Computed values

GaSb3Zr2 (space group P-4m2)
functional: PET-MAD-S 1.6 (machine-learned potential)
elastic constant C44: 49.48 GPa
Poisson's ratio (Hill average): 0.245
longitudinal speed of sound in a polycrystal: 4.492 km/s
transverse speed of sound in a polycrystal: 2.610 km/s
elastic Debye temperature: 304.5 K

Ag3Rb3Sb2 (space group R-3m)
functional: PET-OMat-S+D3(BJ) (machine-learned potential)
elastic constant C44: 7.86 GPa
Poisson's ratio (Hill average): 0.324
longitudinal speed of sound in a polycrystal: 2.398 km/s
transverse speed of sound in a polycrystal: 1.224 km/s
elastic Debye temperature: 127.8 K

Al2CuPt3Y2 (space group P3m1)
functional: PET-OMat-S (machine-learned potential)
elastic constant C44: 45.19 GPa
Poisson's ratio (Hill average): 0.317
longitudinal speed of sound in a polycrystal: 4.225 km/s
transverse speed of sound in a polycrystal: 2.186 km/s
elastic Debye temperature: 274.6 K

ZrPdAg (space group I4mm)
functional: PET-OMAD-S (machine-learned potential)
elastic constant C44: 58.89 GPa
Poisson's ratio (Hill average): 0.351

B2In3NP4 (space group R3m)
functional: PET-MAD-S 1.6 (machine-learned potential)
elastic constant C44: 48.15 GPa
Poisson's ratio (Hill average): 0.278
Vickers hardness (empirical estimate): 7.490 GPa
longitudinal speed of sound in a polycrystal: 5.823 km/s
transverse speed of sound in a polycrystal: 3.229 km/s
elastic Debye temperature: 411.7 K

GeRu2SiY (space group I4mm)
functional: PET-OMat-S (machine-learned potential)
elastic constant C44: 61.00 GPa
Poisson's ratio (Hill average): 0.297
longitudinal speed of sound in a polycrystal: 5.556 km/s
transverse speed of sound in a polycrystal: 2.987 km/s
elastic Debye temperature: 383.9 K

BaPd2Ge (space group R-3m)
functional: SevenNet-l3i5 (machine-learned potential)
elastic constant C44: 12.10 GPa
Poisson's ratio (Hill average): 0.374
longitudinal speed of sound in a polycrystal: 3.615 km/s
transverse speed of sound in a polycrystal: 1.621 km/s
elastic Debye temperature: 187.6 K

PRbZn (space group P6_3/mmc)
functional: PET-OMat-S (machine-learned potential)
elastic constant C44: 12.57 GPa
Poisson's ratio (Hill average): 0.232
longitudinal speed of sound in a polycrystal: 4.165 km/s
transverse speed of sound in a polycrystal: 2.459 km/s
elastic Debye temperature: 270.4 K